Simulation summary

DFT (PBEsol) predicts that Na3Hg2 in P42/mnm (r2SCAN structure) has a mean Fermi velocity of 6.12 ×10⁵ m/s.
HSE06 hybrid DFT predicts that interstitial Ti in ZrO2 in Pca21 (remark: a lower state may be missing; a further charge may be stable; this method missed its lab check) has a highest stable charge of 4 e and a lowest stable charge of 0.00 e.
PBE0-D3(BJ) on r²SCAN+rVV10 geometries predicts that the reaction Si-O + H2O → Si-OH + H-O of one molecule with one Si-O bond in amorphous MgSiO3 (at the bond with the lowest transition state found) (remark: barely checked against measurements; a learned potential made the glass; probably about 0.2 eV too low, to judge by coupled cluster on molecules; the search is unsure in glasses with a metal; the attacked bond doesn't fully break; includes the molecule's move from another atom, where it may react more easily) has an activation barrier (from the molecule's lowest state beside the bond) of 0.49 eV.
HSE06 + transition-state theory with r²SCAN prefactors gives H interstitial defect in amorphous InGaZnO4, cooling rate = 3 K/ps (sample #7, 168 atoms) (remark: a learned potential made the glass; the activation energy is too high, to judge by measurements) a log10 of the defect's diffusivity in cm²/s (charge +1, at 100 °C) of -14.9, a log10 of the defect's diffusivity in cm²/s (charge +1, at 200 °C) of -12.1, a log10 of the defect's diffusivity in cm²/s (charge +1, at 300 °C) of -10.2 and a log10 of the defect's diffusivity in cm²/s (charge +1, at 400 °C) of -8.9.
scalar-relativistic CCSD(T) gives the isolated neutral Ne–Hg diatomic system (collision: head-on, energy: CM frame, electronic state: lowest found) (remark: not checked against measurements) a distance of closest approach (at 1 eV) of 2.199 Å, a distance of closest approach (at 3 eV) of 1.885 Å, a distance of closest approach (at 10 eV) of 1.563 Å, a distance of closest approach (at 30 eV) of 1.293 Å, a distance of closest approach (at 100 eV) of 1.007 Å and a distance of closest approach (at 300 eV) of 0.760 Å.
r²SCAN+rVV10 gives the reaction SiH2* → Si* + H2(g) (elimination from an adsorbed fragment; the group's H leaves with one of its own H atoms) bridging the two atoms of one dimer (Ge and Ge) on otherwise hydrogen-terminated Si(001) 2x1 surface whose outermost substrate layer is Ge (2.36 nm² surface cell) (remark: not checked against measurements) a reaction energy (to the separated products) of 1.60 eV, a reaction energy (to the adsorbed products, before desorption) of 1.57 eV and a desorption energy of the gaseous product of 0.03 eV.
r²SCAN+SOC gives BaZnPb in P6_3/mmc (cell and coordinates from the r²SCAN meta-GGA) a ballistic conductance per area (across the (0001) plane) of 0.0474 ×10¹⁵ S/m², a ballistic conductance per area (across the (10-10) plane) of 0.0701 ×10¹⁵ S/m², a ballistic conductance per area (across the (11-20) plane) of 0.0698 ×10¹⁵ S/m² and a ballistic conductance per area (across the (10-11) plane) of 0.0670 ×10¹⁵ S/m².
HSE06-D3(BJ) on r²SCAN+rVV10 geometries gives a parallel two-layer stack with GaS (AbbA) below and SnS2 (BcA) above (anion positions in capital letters, lowest plane first, strained to remove the lattice mismatch) (remark: not checked against measurements) an electrostatic potential step (vacuum above minus below) of -15.1 mV.
PBEsol + dilute-defect thermodynamics predicts that Re on Al's site in Re2Al in I4/mmm (remark: not checked against measurements) has an effective formation energy at low temperature (stoichiometric crystal) of 1.39 eV.
r²SCAN+rVV10 gives tetragonal (P42/nmc) Hf0.5Zr0.5O2:Sc,F with Sc at a cation-site fraction of 6.25% and F at an anion-site fraction of 3.12% (zero external stress, random alloy modelled by one Hf15Zr15Sc2O62F2 SQS) an effective coordination number of O of 3.3, a mean bond length of O of 2.140 Å, an effective coordination number of F of 2.4 and a mean bond length of F of 2.162 Å.
r²SCAN-D4//ωB97X-D3(BJ) predicts that the H-loss channel forming ZrO⁻ in DEA to gaseous Zr(O)H (remark: not checked against measurements) has a thermochemical threshold energy at 0 K of 1.73 eV.
transition-state theory on rev-vdW-DF2//r²SCAN+rVV10 predicts that HfI4 adsorbed on a full inhibitor layer of pyridine (bound by pyridine → pyridine*; 2.5 per nm²), less one molecule per cell, on clean Ru(0001) (1.57 nm² supercell) (remark: not checked against measurements; the inhibitors move aside, over an unknown barrier; with estimated vibrations) has a Arrhenius activation energy of molecular desorption (250 °C) of 3.45 eV, a log10 of the rate constant of molecular desorption in s⁻¹ (150 °C) of -22.5, a log10 of the rate constant of molecular desorption in s⁻¹ (250 °C) of -14.7 and a log10 of the rate constant of molecular desorption in s⁻¹ (350 °C) of -9.4.
transition-state theory on ωB97M-V//PBE0-D3(BJ) gives the gas-phase reaction SiHCl3 → SiCl2 + HCl (remark: not checked against measurements) a log10 of the high-pressure rate constant in s⁻¹ (200 °C) of -18.0, a log10 of the high-pressure rate constant in s⁻¹ (300 °C) of -12.3 and a log10 of the high-pressure rate constant in s⁻¹ (400 °C) of -8.4.
r²SCAN-D4//ωB97X-D3(BJ) gives gaseous Ir(hfac) (name: (hexafluoroacetylacetonato)iridium) (remark: not checked against measurements; an electronic state is unsure) a vertical electron affinity of 1.60 eV.
HSE06 on r²SCAN geometries gives an O atom (bonded to 2 Ga and 1 Zn; 3.02 Å from the defect) at interstitial H (charge -1; as H on metal; nearest metals Ga at 1.7 Å, Ga at 1.8 Å, Ga at 3.2 Å, Ga at 3.3 Å and Ga at 3.6 Å) in amorphous Ga-Zn-O with Ga:Zn = 2:1 (remark: such values missed their lab check; a learned potential made the glass; usually not the lowest form at this charge; includes a lasting rearrangement of the glass) a quadrupole coupling C_Q of ¹⁷O of 4.90 MHz.
B2GP-PLYP-D3(BJ)//ωB97X-D3(BJ) gives the gas-phase dissociative ionization e⁻ + MoCp → Mo + Cp⁺ + 2 e⁻ (remark: not checked against measurements) a thermochemical threshold energy at 0 K of 10.67 eV.
r²SCAN+rVV10 gives one CO2 molecule in Si22C22O33H66 model of organosilicate glass (SiCOH) with a methyl-to-silicon ratio of 1 (at the top of the barrier in one periodic cell's bottleneck, closest contact 2.48 Å between O of the gas and H of the glass, opening centred 1.48 Å from the nearest atom of the undisturbed structure) (remark: the glass is a bond-switching model) a Bader charge of the molecule of -0.04 e, a longest bond length in the molecule of 1.170 Å, a largest displacement of an atom of the glass of 1.39 Å and a strain energy of the glass of 0.24 eV.
ωB97M-V//PBE0-D3(BJ) gives the gas-phase reaction Al(iPr-amd)(CH3)2 → Al(iPr-amd) + C2H6 (iPr-amd: N,N'-diisopropylacetamidinate) (remark: not checked against measurements) a reaction enthalpy at 298 K of 189.4 kJ/mol.
DD-r²SCAN gives Ge on Si's site next to interstitial H in diamond cubic Si in Fd-3m (net spin 0 μB at charge +1 and 1 μB at charge 0) (remark: one charge is never the lowest (negative U); such barriers missed their lab check, and real ones can be far lower) a Marcus capture barrier (electron capture at charge +1) of 0.28 eV.
LAK on r²SCAN geometries gives an O atom (bonded to 4 In at 2.18 to 2.59 Å) in amorphous In-Ga oxide (In:Ga = 3:1) (defect-free, quenched sample 3) (remark: such values missed their lab check; a learned potential made the glass; the sign means little, as η is near 1) a quadrupole coupling C_Q of ¹⁷O of -1.93 MHz.
r2SCAN meta-GGA gives Si at the Σ17 (410)[001] symmetric tilt grain boundary in fcc Cu (substituting for Cu, 3.79 solute atoms per nm²) a shortest Si-Cu distance of 2.27 Å, a Bader charge of the Si solute of 0.20 e and an expansion normal to the boundary, relative to the clean one of 0.02 Å.
PBEsol on HSE06 geometries predicts that the point defect N_Al in w-AlN (charge -2, spin 1, about Cs symmetry, nucleus: N with 3 Al at 1.79 to 1.80 Å, 2.76 Å from the atom with the most spin, mean of 2 alike) has an isotropic ¹⁴N hyperfine coupling a of 6.39 MHz, an axial ¹⁴N hyperfine coupling b (A∥ = a + 2b) of 1.96 MHz, a quadrupole coupling eQVzz/h of ¹⁴N of -0.25 MHz and a net spin on the atom (in its Voronoi cell) of 0.079 electrons.
r²SCAN+rVV10 predicts that one HCl molecule in BPSG oxide with atomic ratios B/Si = 3/14 and P/Si = 2/14 (simulation cell Si28B6P4O75) (deepest energy well in a single cell, centered 3.07 Å from the closest atom of the undisturbed matrix, with a closest contact of 1.88 Å between H and O) (remark: not checked against measurements; the glass is a bond-switching model; for the intact gas, which may also react with the glass) has a solution energy (from the free gas, negative if bound) of -0.46 eV and a zero-point correction to the solution energy of 0.06 eV.
PBEsol ΔSCF on r²SCAN+rVV10 geometries predicts that a C atom (in C7H15N2, which has no bond to the surface; bonded to 3 H and N; one of 2 alike) of reacted N,N'-dimethyl-2,4-pentanediimine (enamine) (turned into C7H15N2 (with H from the slab, with no bond to the surface)) on (101)-oriented α-cristobalite SiO2 with a single-silanol surface concentration of 4.9 × 10¹⁴ cm⁻² (surface coverage 0.61 nm⁻²) (remark: its lab check passed, but had no case like this; other products may be lower) has a core-level C 1s binding energy (from the vacuum level of the adsorbate-free surface, calibrated to one measured line) of 291.66 eV.